Simulation summary

Rh4SiAs in R-3m / PET-OMat-S (machine-learned potential) / c44: 100.1 GPa / Poisson's ratio from the Hill-averaged bulk and shear moduli: 0.349 / longitudinal sound velocity vl (polycrystalline): 5.439 km/s / aggregate shear-wave velocity VS: 2.618 km/s / Debye characteristic temperature from elastic data: 353.5 K
Hf3Te4 in R-3m, -0.75% biaxial strain in the (0001) plane / PBE+D3(BJ) / mean atomic volume: 26.5 Å^3/atom